{"formula": "RhSn2", "sg": "I4/mcm", "xc": "r²SCAN", "rms displacement at 298 K (Rh, c) [Å]": 0.071, "rms displacement at 298 K (Rh, perpendicular to c) [Å]": 0.096, "rms displacement at 298 K (Sn, c) [Å]": 0.088, "rms displacement at 298 K (Sn, perpendicular to c) [Å]": 0.078}
{"formula": "CrSnSbO6", "sg": "P42nm", "xc": "r2SCAN+U and HSE06", "electronic permittivity": 4.20, "ionic permittivity": 6.31, "refractive index": 2.05, "birefringence": 0.129, "reflectance below the gap": 0.118, "electronic polarisability [Å³ per formula unit]": 12.5}
{"formula": "Ba2Ta15O32", "sg": "R-3", "xc": "r²SCAN", "rms displacement along one axis at 298 K (Ba) [Å]": 0.118, "rms displacement along one axis at 298 K (Ta) [Å]": 0.057, "rms displacement along one axis at 298 K (O) [Å]": 0.076}
{"formula": "Ge(TeO3)2", "sg": "P21/c", "xc": "r²SCAN", "strongest Raman line [cm-1]": 509, "strongest Raman line percent of area": 39, "strongest Raman line efficiency [×10⁻⁹ per cm per sr]": 540, "total Raman efficiency [×10⁻⁹ per cm per sr]": 1400, "mean electronic permittivity": 3.66}